1. monoclinic Bi1 Cr2 Ga1 S6 (P2_1/m, no. 11): DFT-r2SCAN highest phonon frequency 421 cm-1, highest longitudinal phonon frequency at gamma 418 cm-1, mean phonon frequency 226 cm-1, Debye temperature of the mean phonon frequency 434 K, widest phonon gap 13 cm-1, zero point energy 42.0 meV/atom